Task: estimate the DFT-r2SCAN result for RhAl (Pm-3m) (in tension along [100], other stresses relaxed) (remark: past the first instability in r2SCAN).
Answer: distance between the Rh-Rh neighbours that the load stretches most (at 27.5% tensile strain) 3.795 Å, distance between the Rh-Rh neighbours that the load stretches most (at 30% tensile strain) 3.869 Å, distance between the Rh-Rh neighbours that the load stretches most (at 32.5% tensile strain) 3.944 Å, distance between the Rh-Rh neighbours that the load stretches most (at 35% tensile strain) 4.018 Å, distance between the Rh-Rh neighbours that the load stretches most (at 37.5% tensile strain) 4.093 Å and distance between the Rh-Rh neighbours that the load stretches most (at 40% tensile strain) 4.167 Å